Calculated properties

Task: estimate the DFT-r2SCAN result for Mo2NbSi6 (C222, #21) (-2% biaxial strain in the (001) plane).
Answer: unit-cell edge length a 4.589 Å, lattice constant b 7.893 Å, length of lattice vector c 6.598 Å, volumetric mass density 6.300 g cm⁻³, mean NN distance 2.548 Å and shortest Nb–X distance (X in the first shell) 2.586 Å

Task: estimate the DFT-r2SCAN result for H6RuSr2 (Fm-3m, #225) (+3% biaxial strain in the (001) plane).
Answer: E_strained − E_unstrained 7.981 meV/atom and avg. in-plane stress (+ = tension) 3.359 GPa

Task: estimate the r2SCAN+D3(BJ) result for As2HfO8Sr (P-3m1, #164).
Answer: lowest q = 0 optical phonon frequency ν_opt (minus sign if imaginary) -58.48 cm-1, orientationally averaged electronic relative permittivity εr,∞ 3.119, static refractive index n(0) averaged over directions 1.766 and linear birefringence (e-ray index minus o-ray index) -0.005

Task: estimate the GAM result for YCu4Zn2 (I4/mmm).
Answer: formation enthalpy -0.1 eV per atom